First-principles data

crystal  symmetry  system  theory  remark  result
MnFeAl2  Fm-3m  neutral Fe-on-Al antisite, 32-atom cell  HISS  doubtful  net spin moment of the cell 52.24 μB
GdBiO₃  Cm, no. 8  neutral O-site vacancy (V_O) (site 4 of 4), 30-atom cell  r²SCAN  -  net spin moment of the cell 42 μB; largest spin moment on one atom 6.915 μB